Computed values

PET-MAD-S 1.6 (machine-learned potential) predicts that Vac_Pd⁰ (13-fold site) in Pd₄Sn (Fdd2, No. 43) (palladium-rich, 30 atoms/cell) has a formation enthalpy of 1.03 eV.
GGA-PBEsol predicts that a neutral Ta-on-Mo antisite in a sheet of TaMoSe4 (36-atom cell, from the pure elements) has a formation enthalpy of -0.59 eV.